Simulation summary

Σ = 7 (123) boundary in molybdenum / r²SCAN (our DFT code, on a learned potential's structure, mesh ang: 45) / boundary energy: 2.094 J/m²
Σ19(331) GB in Cu / r²SCAN (VASP, on a learned potential's structure, cutoff ev: 450, mesh ang: 32) / boundary energy: 0.92 J/m²